DFT results

[r2SCAN+rVV10//rev-vdW-DF2] surface decomposition of RuCl4* to RuCl3* + Cl* on the Al termination of RuAl(100) (remark: this method puts whole depositions too far uphill; a bond is so stretched that an adsorbate may be little more than its pieces; may be bound too weakly, as this method favours another spin): reaction energy E_rxn, non-interacting separate adsorbates = 0.02 eV
[B2GP-PLYP-D3(BJ)//ωB97X-D3(BJ)] gas-phase dissociative ionization e⁻ + InMe(SMe) → In(SMe) + CH3⁺ + 2 e⁻ (remark: not checked against measurements): minimum energy thermochemically required for the reaction at 0 K = 10.54 eV
[ωB97M-V/SMD//B3LYP-D4] TS2 for H3PO4-assisted Si–N hydrolysis of SiF3-NH2 (Si3N4 cluster model) in water, 3 further explicit waters, etchant at 1 mol/L, associative path; at this point: 2 H transfers: Wiberg index of the scissile Si–N bond to the leaving group = 0.71, intrinsic atomic orbital (IAO) charge on the Si center = 1.99 e, IAO atomic charge on the departing N atom = -0.99 e
[HSE06 on r2SCAN geometries] amorphous oxide with a metal composition of In:Ga:Zn = 1:1:4, O atom (bonded to 1 Ga and 3 Zn; 2.72 Å from the defect) at an O vacancy holding one H (charge -1; as H on metal; the missing O was bonded to 1 In, 1 Ga and 2 Zn; nearest metals Zn at 1.6 Å, In at 1.6 Å, Zn at 2.1 Å, Zn at 2.4 Å and Ga at 2.9 Å) (remark: such values missed their lab check; a learned potential made the glass; it may ionize in a larger cell; metals trap two of the electrons, and in HSE06 such forms are almost never as stable as charge +1): oxygen-17 quadrupolar coupling C_Q = -2.70 MHz
[r2SCAN on r2SCAN+rVV10 geometries] AlN(0001) with three OH and one H2O per four outermost Al atoms, one on each, Cl atom (no bond to the surface; accepting 3 H bonds from O) of reacted HfCl4 (split into Cl3Hf (on O) and Cl (with no bond to the surface)), surface coverage 1.00 nm⁻² (remark: the slab has an unscreened polarization field; the surface is metastable, as it has a lower form; other products may be lower): Bader charge on Cl in the ground state = -0.69 e, net Bader charge of the core-ionized chlorine atom, core-hole charge included = 0.06 e, increase in the adsorbate's Bader electron population with the core hole (an overestimate of the charge transfer) = 0.22
[LAK + Boltzmann transport with a constant mean free path] Ca2Li2O10Ta3 (I4/mmm), relaxed using the r2SCAN functional (remark: the same calculation in r2SCAN missed its lab check; so anisotropic that a polycrystal's value can lie far from the mean; numerically unsure, as it hardly conducts in one direction): effective carrier density derived from the magnitude of the averaged Hall coefficient at 295 K = 0.222 ×10²² cm⁻³
[rev-vdW-DF2] NH3 adsorbed on CH2CHCH2-precovered Mo(110) with 1.8 CH2CHCH2 per nm², cell cross-section 1.12 nm^2 (remark: this method missed its lab check on clean surfaces): adsorption energy E_ads (negative = bound) = -0.98 eV, change in E_ads with respect to the pristine surface (positive = less strongly bound) = 0.14 eV
[r2SCAN ΔSCF on r2SCAN+rVV10 geometries] clean TiN(100) slab, C atom (bonded to H, 2 C and Ru; one of 4 alike) of intact adsorbed tricarbonyl(1,3-cyclohexadiene)ruthenium, surface coverage 0.86 nm⁻² (remark: its lab check passed, but had no case like this; the hole is probably overscreened in this small cell; a charge-transfer final state, so the main line may lie higher): C 1s XPS peak position on a Fermi-referenced binding-energy scale calibrated with one measured line = 284.72 eV
[ωB97M-V/C-PCM//B3LYP-D4] breaking of the silicon-silicon bond in SiH2F-SiH3 (a molecular model of silicon) by the HF2⁻ ion in water, 3 additional explicit water molecules, 1 M etchant, associative mechanism (remark: this method missed its lab check): ΔG‡(25 °C, largest rise from reactants or any earlier minimum) = 65.8 kJ mol⁻¹, log₁₀(k_TST/s⁻¹) per bond (25 °C, [etchant] = 1 M) = 1.3
[RPBE//rev-vdW-DF2] CO adsorbed on tetragonal MoSi2(110) with mixed Mo/Si termination (remark: the same calculation in rev-vdW-DF2 missed its lab check): adsorption energy E_ads (negative = bound) = -1.62 eV, formation energy relative to CH4(g), H2O(g) and H2(g) = 1.09 eV
[optB88-vdW//rev-vdW-DF2] AlBrCl2* → AlCl2* + Br* step on the Al-terminated γ-TiAl(110) slab (remark: the same calculation in rev-vdW-DF2 missed its lab check): transition-state energy relative to the adsorbed reactant = 0.15 eV, saddle-point energy with respect to the gaseous reactant = -1.89 eV
[B2GP-PLYP-D3(BJ)//ωB97X-D3(BJ)] gas-phase dissociation SnCl3(OEt) → SnCl3 + OEt (remark: not checked against measurements; a structure keeps a stray imaginary mode): bond cleavage energy at 0 K = 3.11 eV
[rev-vdW-DF2 on r2SCAN+rVV10 geometries] La2Si2O7 with an amorphous structure, reaction La-O + H2O → La-OH + H-O of one molecule with one La-O bond, for cleavage of one 2.16 Å bond selected for a low transition-state energy, where the attacked La has 6 O neighbors and the departing O has 3 La neighbors, with angles of 127° and 138° to the bond at that O (remark: barely checked against measurements; a learned potential made the glass; other bonds change too; probably about 0.2 eV too low, to judge by coupled cluster on molecules; the search is unsure in glasses with a metal; the attacked bond doesn't fully break; a higher saddle may lie on the way): activation energy relative to the molecule's lowest-energy state next to the bond = 0.59 eV
[r²SCAN] C (Fd-3m), As on C's site, in its lowest form at each charge: one third of the trace of the isotropic elastic dipole tensor, Tr(P)/3, in the +1 charge state with the Fermi energy at the valence-band edge (positive if the defect expands the lattice) = 31.3 eV
[HSE] 2H-MoTe2 (P63/mmc), point defect Ta(Mo) (remark: spin-orbit coupling matters here, and is left out; may be too deep; less sure for a partly filled d or f shell; this method missed its lab check): (0/−) defect level above the top of the valence band = 0.19 eV, (0/−) defect level below the bottom of the conduction band = 1.02 eV
[ωB97M-V/C-PCM//B3LYP-D4 with no outer waters] Ta(C2H3O2)(OH)4(H2O) + C2H4O2 = Ta(C2H3O2)2(OH)3 + 2 H2O (aqueous), ligand, in any protonation state: acetate (remark: not checked against measurements, and ωB97M-V/SMD's mean absolute error on binding constants is 8.1 log units): log_10 K (25 °C) = 1.2
[r2SCAN ΔSCF on r2SCAN+rVV10 geometries] dehydrated a-SiO2 surface carrying free OH groups (1.4 per nm²) alongside strained, exposed Si atoms, N atom (in C6H16HfN2; bonded to 2 C and Hf) of reacted Hf(NEtMe)4 (split into C6H16HfN2 (on O and Si) and 2 × C3H8N (on Si)), surface coverage 0.69 nm⁻² (remark: its lab check passed, but had no case like this; one small patch, and a learned potential made the glass; the surface is metastable, as it has a lower form; other products may be lower): N 1s binding energy (referenced to the vacuum level of the adsorbate-free surface, calibrated to one measured line) = 403.23 eV
[GGA-PBEsol] hydroxylated cubic bixbyite In2O3(111) at a bridging OH coverage of 3.4 per nm², band of the bend of OH bonded to two In (one mode per cell) at the reacting site before the step O-H* + MoO2Cl2 → O-MoO2Cl* + HCl, supercell cross-section 1.8 nm² (remark: not checked against measurements): absolute IR intensity A per cell (E-field perpendicular to the surface) = 0.1 km/mol
[transition-state theory on r2SCAN+rVV10] a-Si3N4 with 4.3 NH2/nm² and 4.3 NH/nm², reaction N-H* + Hf(NMe2)4 → N-Hf(NMe2)3* + HNMe2 (Hf(NMe2)4 = tetrakis(dimethylamido)hafnium) at a full inhibitor layer of butanoic acid (bound by nPrCOOH + NH2* → C4H7O2* + NH3; 4.3 per nm²), lateral cell area 1.16 nm², under 10 Pa of gas (remark: not checked against measurements; from a constrained structure, not a true saddle; its edge-sharing tetrahedra may be unusually reactive; one patch of a glass that a learned potential made; the final products' energy is unknown; the slab has a lower form; with estimated vibrations): log10(r_net / s⁻¹) per site at 150 °C, competing reactions neglected = -55.4, log10(r_net / s⁻¹) per site at 250 °C, competing reactions neglected = -46.1, log10(r_net / s⁻¹) per site at 350 °C, competing reactions neglected = -39.8
[PBE0-D3(BJ)/SMD//B3LYP-D4] breaking of the Si-N bond in a cluster model of SiBN, Si(OH)3-NHBH2, by HF with H3O⁺ participation in the aqueous phase, 3 extra explicit H2O, [preassociated etchant] = 1 M, associative mechanism (remark: this method missed its lab check): ΔG(separated reactants → reactant complex) at 25 °C = 22.0 kJ mol⁻¹, ΔG‡(TS1) relative to separated reactants (Si–F formation + 3 H transfers, 25 °C) = 64.4 kJ mol⁻¹, G(first intermediate, adduct) − G(separated reactants) at 25 °C = 22.0 kJ mol⁻¹, G(TS2, 2 H transfers) − G(separated reactants) at 25 °C = 62.6 kJ mol⁻¹, ΔG of the second intermediate vs. separated reactants (adduct, 25 °C) = 58.9 kJ mol⁻¹, Gibbs energy ΔG at 25 °C of the third intermediate (an adduct) referenced to infinitely separated reactants = 26.0 kJ mol⁻¹
[rev-vdW-DF2//r2SCAN+rVV10] bare Pt(111), tricarbonyl(cycloheptatriene)molybdenum adsorbed, 1.07 nm² cell (remark: this method missed its lab check on desorption; a lower, reacted state exists; crowded by its periodic images; its electronic state is in doubt; the adsorbed molecule has a nearly broken bond): molecular E_ads, negative for exothermic adsorption = -3.55 eV
[HSE06//r2SCAN+rVV10] HF/TiO2(110) (rutile, 1.7 molecules nm⁻² adsorbed on the clean surface), 1.15 nm^2 surface supercell (remark: a rebuilt layer, which a real surface needn't reach; sensitive to the slab's thickness): highest occupied energy level in the top half of the slab with respect to vacuum = -8.69 eV, LUMO energy of the top half of the slab with respect to the vacuum level = -4.81 eV
[BEEF-vdW on rescaled rev-vdW-DF2 geometries] substitutional F at the Si site 5.0 Å below the Si/Ti-terminated TiSi(210) surface, axes b < c < a, F relaxes off the site (remark: the same calculation in rev-vdW-DF2 missed its lab check on pure metals): substitutional formation energy E_f (μ_F from gaseous HF minus 1/2 H2, μ_Si from bulk solid Si) = 1.56 eV
[HSE06 on r2SCAN+rVV10 geometries] layered hexagonal (held flat) GaN with Zn on 4.17% of the cation sites and O on 4.17% of the anion sites, stress-free, one quasi-random Ga46Zn2N46O2 cell (remark: not checked against measurements): E_VBM − E_VBM(wurtzite), aligned at the anions = 0.45 eV, CBM offset from the wurtzite phase with alignment at the anions = 0.01 eV